DFT results

We ran r2SCAN+rVV10 on the (110) surface of Ca3MoO6 in P21/c and found that its γ_surf is 1.3 J/m^2. We ran r2SCAN+rVV10 on the (001) facet of ordered Mg₀.₂₅Hg₀.₂₅Zn₀.₅Se in No. 82 and found that its γ_surf is 0.5 J/m^2. When the (010) facet of Al₂O₅Sr₂ in No. 46 is calculated with r²SCAN, the γ_surf is 1.4 J/m^2. We ran r²SCAN on the (101̄4) facet of B₂BaHfO₆ in No. 167 and found that its γ_surf is 0.8 J/m^2. When the (001) facet of Mg₂Pd₅Sn in No. 55 is calculated with r²SCAN, the γ_surf is 1.4 J/m^2. We ran r²SCAN on the (202̄1) facet of Ni₇Ta in No. 187 and found that its γ_surf is 2.5 J/m^2. When the (111) surface of Zr2TaSi2 in P4/mbm is calculated with r²SCAN, the γ_surf is 2.4 J/m^2. When the (101̄1) facet of AlFe₃Ga in No. 166 is calculated with r²SCAN, the γ_surf is 1.8 J/m^2. We ran r²SCAN on the (110) facet of Bi₃O₇Ta in No. 20 and found that its γ_surf is 0.5 J/m^2. When the (211) surface of PdCd4 in Im-3m is calculated with r²SCAN, the γ_surf is 0.8 J/m^2. We ran r²SCAN on the (001) facet of As₃Ca₂Rh₃ in No. 71 and found that its γ_surf is 0.7 J/m^2. We ran r²SCAN on the (100) facet of GaNi₉Y₂ in No. 65 and found that its γ_surf is 2.0 J/m^2.